formula	symmetry	system	theory	remark	result
CaMg5Cu2	Immm	-	DFT (PBEsol)	-	compression modulus 43 GPa
Ca3Pd9B2Ge	P-3	Sc substituting for Ca (12-fold site), 1 in 9	r2SCAN meta-GGA	-	cell parameter a 5.795 angstrom; lattice constant c 8.733 angstrom; mean distance between the dopant and its 12 nearest neighbours 2.850 angstrom; atomic volume change ΔΩ/Ω0 -0.472 %
(1 0 1)-oriented NaAlPo2 surface	I4/mcm	5.3 Å thick	DFT (PBEsol)	-	surface energy 0.2 J/m²
Ti3Se3S2Te	Cm	-	vdW-DF-cx	doubtful: it includes the strain energy of another functional's geometry	enthalpy of mixing ΔH_mix from the P31m end members Ti3S5Te and Ti3Se5Te -4.032 meV per atom
In7P3AsSb3	Cm	Si substituting for P (SiP) (site 2 of 3), 1/9 substitution	r2SCAN meta-GGA	-	cell parameter a 7.590 angstrom; length of lattice vector b 4.382 angstrom; lattice constant c 25.46 angstrom; mean distance between the dopant and its 4 nearest neighbours 2.600 angstrom; atomic volume change ΔΩ/Ω0 0.135 %
Zr3GeO8	I-42m	Hf substituting for Zr (HfZr) (8-fold site), 1/6 substitution	HSE06 hybrid DFT	-	calculated largest spacing between adjacent energy levels near the Fermi level 5.752 eV; calculated E_gap (HOMO-LUMO) 5.752 eV
FeCo6Ga3	P2_1/m	-	HSE06 hybrid DFT	doubtful: it includes the strain energy of another functional's geometry	E_f -0.3 eV per atom
SnPt3S4Se4	Cm	sheet, layer count 2	HSE12+SOC	doubtful	ionization energy 6.3 eV
(1 1 0)-oriented Ti4WCo3 surface	P4/mmm	8.5 Å thick	HSE06 hybrid DFT	-	E_vac − EF 4.4 eV
LiCd2AlSe4	I-4	Pb substituting for Al (PbAl), 1/5 substitution	r2SCAN+rVV10	-	total spin moment per cell 1 μ_B; maximum atom-resolved spin moment 0.141 μ_B
(10-10)-oriented NiSn3 surface	P6_3/m	12.2 Å thick	DFT-LDA	-	density of states within about 0.2 eV of the Fermi energy 0.422 states/eV per atom
Mg2ZnCdS4	Cm	-	TASK	doubtful: the differences between the cells may be largely numerical noise or rounding	CBM effective mass 0.30 m_0